First-principles data

[r2SCAN+rVV10] one molecule of CO on a suspended single-layer h-BN nanosheet with a V6 pore (one hexagon removed) whose 6 edge atoms are each decorated with one H, saddle-point configuration for penetration: ω_max of the guest (harmonic, fixed sheet) = 2117 cm⁻¹, 2nd highest harmonic normal-mode frequency of the guest with all host atoms fixed = 220 cm⁻¹, fixed-sheet ν̃_harm of the 3rd highest guest mode = 216 cm⁻¹, harmonic wavenumber of guest mode 4 in descending order of frequency (sheet held fixed) = 178 cm⁻¹, harmonic wavenumber of guest mode 5 in descending order of frequency (sheet held fixed) = 133 cm⁻¹